DFT results

With optB88-vdW on rev-vdW-DF2 geometries, we obtain for an ordered monolayer of the amine C10H6F17N (R-NH2 → RNH2*, R = 1H,1H,2H,2H-perfluorodecyl) on bare Al(111) (2.42 molecules per nm², 1 per cell) (remark: not checked against measurements; noisy by about 0.05 eV) a WF of the uncoated surface of 4.21 eV.